{"formula": "Ta5Pd2", "sg": "I4/mmm", "case": "+0.8% biaxial strain in the (001) plane", "xc": "MACE-MPA-0 (machine-learned potential)", "remark": "without LO-TO splitting", "highest zone-center phonon [cm-1]": 156}
{"formula": "rhombohedral Ni₂PtAg₃Bi₆", "sg": "R3̄", "case": "+1% (0001) biaxial strain", "xc": "PET-OMAD-S (machine-learned potential)", "remark": "without LO-TO splitting", "highest zone-center phonon [cm-1]": 178}
{"formula": "4H-ZnS", "case": "external pressure of 5 GPa", "xc": "PBEsol", "calculated smallest direct gap [eV]": 2.372, "expt.": "ZnS (4H, P63mc) at ambient pressure: band gap = 3.85 eV"}
{"formula": "BaMgC2O6", "sg": "R-3", "xc": "AFQMC", "cohesive energy [eV/atom]": 5.834}
{"formula": "Cu2ZnGeSe3Te", "sg": "Cm", "case": "on the lattice of Cu2CdGeSe3Te", "xc": "HSE06", "remark": "doubtful", "calculated smallest direct gap [eV]": 0.558}
{"formula": "rhombohedral BaSrTe₂", "sg": "R3m", "xc": "PBEsol", "electron effective mass [m_e]": 0.46}
{"formula": "rhombohedral YLuAl₂O₆", "sg": "R3̄", "xc": "SevenNet-l3i5 (machine-learned potential)", "bulk modulus [GPa]": 143}
{"formula": "trigonal Mg₂HgZn₅Se₈", "sg": "P3m1", "xc": "PET-OMat-S+D3(BJ) (machine-learned potential)", "bulk modulus [GPa]": 56}
{"formula": "Ba2Zn", "sg": "I4/mcm", "xc": "PBEsol", "resistivity at 300 K [μΩ cm]": 85.6}
{"formula": "CaCl2", "sg": "Fm-3m", "xc": "HSE06", "calculated band gap [eV]": 6.27, "expt.": "CaCl2 (Pnnm): band gap = 10.5 eV (single crystal, XPS and quantum yield)"}
{"formula": "trigonal Hf₄Al₂CN", "sg": "P3̄m1", "xc": "PET-MAD-S 1.6 (machine-learned potential)", "lowest optical phonon at the zone centre (negative if imaginary) [cm⁻¹]": 57.69}
{"formula": "tetragonal HfZrV₂Si₂", "sg": "I4mm", "xc": "r2SCAN", "lowest optical phonon at the zone centre (negative if imaginary) [cm⁻¹]": 133.6}
{"formula": "AlB4N5", "sg": "I-4m2", "case": "-0.75% biaxial strain in the (001) plane", "xc": "HLE17", "calculated smallest direct gap [eV]": 4.982}
{"formula": "orthorhombic AgAlSTe", "sg": "I2₁2₁2₁", "xc": "PBEsol", "calculated band gap [eV]": 0.95}
{"formula": "tetragonal Sc₂HfSnC", "sg": "P4/mmm", "xc": "PET-OMAD-S (machine-learned potential)", "bulk modulus [GPa]": 115}
{"formula": "tetragonal LaCo₂B₂", "sg": "I4/mmm", "case": "-1% (001) biaxial strain", "xc": "LDA", "volume [Å³/atom]": 12.4}
{"formula": "rhombohedral InGaPSb", "sg": "R3m", "case": "using the InGaAsSb cell parameters", "xc": "r2SCAN", "remark": "without LO-TO splitting", "highest zone-center phonon [cm-1]": 325}
{"formula": "tetragonal VRh₂Ni", "sg": "P4/mmm", "case": "using the TiRh₂Ni cell parameters", "xc": "r2SCAN+rVV10", "remark": "doubtful", "magnetic moment [μB/atom]": 0.16}
{"formula": "monoclinic Fr₃HBrCl", "sg": "C2/m", "xc": "r2SCAN+D3(BJ)-ATM", "remark": "doubtful", "hole mass (harmonic mean over directions) [m_e]": 7.075}
{"formula": "cubic Cd₃GeN", "sg": "Pm3̄m", "case": "using the Mg₃GeN cell parameters", "xc": "N12", "calculated band gap [eV]": 0.00}
{"formula": "kotulskite (PdTe)", "case": "+1.2% axial strain in the [11̄00] direction", "xc": "r2SCAN", "remark": "without LO-TO splitting", "highest zone-center phonon [cm-1]": 168}
{"formula": "trigonal Se", "sg": "P3121", "case": "at 6 GPa", "xc": "rev-vdW-DF2", "remark": "without LO-TO splitting", "highest zone-center phonon [cm-1]": 198, "expt.": "Se (trigonal, P3121) at ambient pressure: highest zone-centre phonon = 237 cm⁻¹ (A1 mode, Raman scattering)"}
{"formula": "tetragonal GeSi₅", "sg": "I4̄m2", "case": "-3% axial strain in the [110] direction", "xc": "r2SCAN", "remark": "without LO-TO splitting", "highest zone-center phonon [cm-1]": 512}
{"formula": "hexagonal Mg₃Sc₃Zn₂Al", "sg": "P6̄2m", "xc": "r2SCAN", "remark": "doubtful", "density of states within about 0.2 eV of the Fermi level [states/eV per atom]": 0.648}